Computed values

We ran DFT (PBEsol) on neutral Vac_Ba in OsBa2H6 [Fm-3m] (36-atom cell, from the pure elements) and found that its defect formation enthalpy ΔH_f is 5.55 eV.
We ran r2SCAN meta-GGA on a neutral Au vacancy (next to 8 Au and 4 Cu) in Au5Ag2Cu [C2/m] (32-atom cell, from the pure elements) and found that its defect formation enthalpy ΔH_f is 0.58 eV.
We ran SCAN on neutral Ba_i in NbBiBa2O6 [R3] (30-atom cell, from the pure elements) (remark: doubtful: it includes the strain energy of another functional's geometry) and found that its defect formation enthalpy ΔH_f is 1.57 eV.
When neutral Vac_P (site 5 of 5) in Ga7InP5As3 [Cm] (32-atom cell, from the pure elements) is calculated with r2SCAN meta-GGA, the defect formation enthalpy ΔH_f is 3.51 eV.
We ran r2SCAN+SOC on neutral Pb_Sr in PbSr4Se5 [I4/m] (30-atom cell, from the pure elements) and found that its defect formation enthalpy ΔH_f is 3.68 eV.
We ran r2SCAN meta-GGA on neutral Ti_V (site 4 of 4) in V8Ti2GeSi5 [P1] (32-atom cell, from the pure elements) and found that its defect formation enthalpy ΔH_f is -0.27 eV.
We ran HSE06 hybrid DFT on neutral Sr_i in ZnRh2Sr3 [R-3c] (24-atom cell, from the pure elements) (remark: doubtful: it includes the strain energy of another functional's geometry) and found that its defect formation enthalpy ΔH_f is 1.82 eV.
We ran DFT (PBEsol) on neutral Cu_i in SnPb6S7 [Immm] (28-atom cell, from the pure elements) (remark: doubtful: it relaxed to a cell whose proportions differ from the given one's by over 8%) and found that its defect formation enthalpy ΔH_f is 1.13 eV.
We ran r2SCAN meta-GGA on neutral Vac_Zn (site 5 of 5) in Zn5MgS5Se [P3m1] (36-atom cell, from the pure elements) and found that its defect formation enthalpy ΔH_f is 4.70 eV.
When neutral Vac_In (site 1 of 3) in In6P5As [C2] (36-atom cell, from the pure elements) is calculated with MACE-MPA-0 (machine-learned potential), the defect formation enthalpy ΔH_f is 2.67 eV.
We ran DFT (PBEsol) on neutral Vac_Ge (site 1 of 3) in Cr6ZrGe6 [P6/mmm] (39-atom cell, from the pure elements) and found that its defect formation enthalpy ΔH_f is 2.81 eV.
When a neutral Ti vacancy (next to 10 Al and 2 Ti) in Ti4NiAl7 [Immm] (36-atom cell, from the pure elements) is calculated with PET-MAD-S 1.6 (machine-learned potential), the defect formation enthalpy ΔH_f is 2.54 eV.